At the Boltzmann transport in two models of scattering (r2SCAN's bands fitted to HSE06's, with spin-orbit coupling) level, monoclinic Hf₂TeSe₂S in P2/m (temperature: 300, bands: hse06, doping: 20) shows a two-signed Seebeck coefficient at 300 K of 364 μV/K.